First-principles data

Within r2SCAN+rVV10, the (010) face of CaRhZn (Pnma, No. 62) (film 13.1 angstroms in thickness) is found to have a work function of 3.53 eV. A (10-10) thin film of LaNi2Ga (thickness t ≈ 11 Å (ordered-cell indices), Ce substitution at the outermost La sites) was studied in DFT (PBEsol), where its work function equals 3.75 eV. The (110) face of LiZrPtGa (F-43m, No. 216) (film 6.7 angstroms in thickness) was studied in DFT (PBEsol), where its work function equals 3.39 eV. The point defect V_{In}^× (site 3 of 6) in a sheet of In6Ga2TeSe7 (32-atom supercell) was studied in DFT (r2SCAN), where its work function equals 5.66 eV.